Computed values

Within r²SCAN, the (110) B1 MgTe surface is found to have a surface energy σ of 0.40 J/m^2.
the (01-18) Zn2Sc2O5 surface (R3m, no. 160) was studied in r²SCAN, where its surface energy σ equals 1.11 J/m^2.
the (102) Hg3BeS4 surface (I-42m, no. 121) was studied in r²SCAN, where its surface energy σ equals 0.29 J/m^2.
the (101) HoAu surface (Cmcm, no. 63) was studied in r²SCAN, where its surface energy σ equals 1.12 J/m^2.
Within r²SCAN, the (100) PbNb2O6 surface (C2/c, no. 15) is found to have a surface energy σ of 0.53 J/m^2.
the (20-21) CoAl3 surface (P6_3/mmc, no. 194) (without spin polarization) was studied in r²SCAN, where its surface energy σ equals 1.66 J/m^2.
Within r²SCAN, the (211) ZnGa2SnP4 surface (I-4, no. 82) is found to have a surface energy σ of 0.92 J/m^2.
The (11-23) surface of Al6C5 (R-3c) was studied in r²SCAN, where its surface energy σ equals 0.47 J/m^2.
Within r²SCAN, the (001) CaZrSb surface (I4/mmm, no. 139) is found to have a surface energy σ of 0.45 J/m^2.
Within r²SCAN, the (011) Ca3Pd surface (Pnma, no. 62) is found to have a surface energy σ of 0.62 J/m^2.
Within r²SCAN+rVV10, the (100) surface of Cs3AsTe3 (C2/c) is found to have a surface energy σ of 0.28 J/m^2.
Within r²SCAN, the (100) surface of La2Be2O5 (C2/c) is found to have a surface energy σ of 1.14 J/m^2.